Simulation summary

When Hg₂Hf₂Zr₂N₃ (P3̄m1) is calculated with DFT (r2SCAN), the net moment is 0.00 μB per atom.
When LiPdCuSn (F4̄3m) is calculated with r2SCAN+rVV10, the shear modulus is 28 GPa and the Young's modulus is 77 GPa.
We ran DFT (r2SCAN) on the (101) surface plane of Ca₅Pt₃ (I4/mcm) and found that its work function is 2.84 eV.
We ran DFT (r2SCAN) on beta-SO₃ and found that its energy of formation is -1.12 eV per atom. When it is measured, the formation enthalpy is -105.92 kcal/mol (β, 298 K).
We ran PBEsol against the same mixture on Zr₂Ni₂Sn (P4/mbm) (compare: mixture) and found that its energy in PBEsol above the mixture of its competing phases is 14 meV per atom.
We ran r2SCAN+U on Li₂FeAlO₄ (Pc) and found that its density is 3.16 g/cm³ and its energy above competing phases is 24 meV/atom.
We ran derived from HSE06, and from the study of doping limits (r2SCAN+rVV10, against HSE06's band edges) on Li₂ZnSiTe₂Se₂ (Pc) and found that its span between the two doping limits is 0.62 eV.
When Cd₂O(SO₄) (C2/c) is calculated with DFT (r2SCAN), the energy of formation is -1.43 eV per atom.